Computed values

Crystal  Symmetry  Functional  Result
SrLaSi$_{3}$  Cmcm  r²SCAN  field gradient Vzz (Sr) 1.06 ×10²¹ V/m²; field gradient's asymmetry (Sr) 0.97; quadrupole coupling size (Sr) 7.82 MHz; highest NQR line (Sr) 1.20 MHz; field gradient Vzz (La) -0.98 ×10²¹ V/m²; field gradient's asymmetry (La) 0.53
Ba$_{2}$GaSnS$_{5}$  Cmc2$_{1}$  r2SCAN+rVV10  field gradient Vzz (Ga) -4.92 ×10²¹ V/m²; field gradient's asymmetry (Ga) 0.48; quadrupole coupling size (Ga) 20.3 MHz; highest NQR line (Ga) 10.5 MHz; field gradient Vzz (Sn) -6.98 ×10²¹ V/m²; field gradient's asymmetry (Sn) 0.43
Co$_{3}$Pt  Cmmm  r²SCAN  plasma frequency 6.36 eV; rms Fermi velocity 5.19 ×10⁵ m/s; resistivity times mean free path 8.05 ×10⁻¹⁶ Ω m²; lowest plasma frequency 5.97 eV; highest plasma frequency 6.62 eV; resistivity times mean free path along best axis 6.81 ×10⁻¹⁶ Ω m²
Mg$_{7}$Ga$_{2}$  P$\bar{3}$1m  r²SCAN  reflectance (450 nm) 88 %; reflectance (550 nm) 87 %; reflectance (633 nm) 86 %; reflectance (650 nm) 86 %
USn$_{2}$Cl$_{8}$  C2/m  r2SCAN+rVV10  energy above hull 42 meV/atom; cohesive energy 3.76 eV/atom; density 3.79 g/cm³; formation energy with spin-orbit coupling -1.623 eV/atom
TaCrSi$_{4}$  C2/m  r²SCAN  field gradient Vzz (Ta) 15.5 ×10²¹ V/m²; field gradient's asymmetry (Ta) 0.71; quadrupole coupling size (Ta) 1186 MHz; highest NQR line (Ta) 240 MHz; field gradient Vzz (Cr) 2.25 ×10²¹ V/m²; field gradient's asymmetry (Cr) 0.69
V$_{6}$W$_{2}$Al  C2/m  r²SCAN  nearest neighbours (V–V) 2.54 Å; nearest neighbours (V–W) 2.60 Å; nearest neighbours (V–Al) 2.67 Å
LaAu3Al4  P4/mmm  r²SCAN  bulk modulus 108 GPa
MgP2  P43212  r2SCAN shifted to the HSE06 gap  calculated onset above band gap 0.19 eV; onset of direct absorption at 10 per μm 3.06 eV; direct absorption at 589 nm 0.00 per μm; efficiency of an ideal solar cell 0.5 μm thick by direct absorption 14.9 %
PbSe$_{2}$O$_{5}$  P2$_{1}$/c  r²SCAN  electron effective mass 2.60 electron masses
RbPdAlF$_{6}$  Pnma  r²SCAN  nearest neighbours (Al–F) 1.80 Å; nearest neighbours (Pd–F) 2.12 Å; nearest neighbours (Rb–F) 2.79 Å
Sc$_{4}$NiRh$_{3}$  P4/mmm  r²SCAN  mean Bader basin volume (Sc) 10.3 Å³; mean Bader basin volume (Ni) 20.2 Å³; mean Bader basin volume (Rh) 23.1 Å³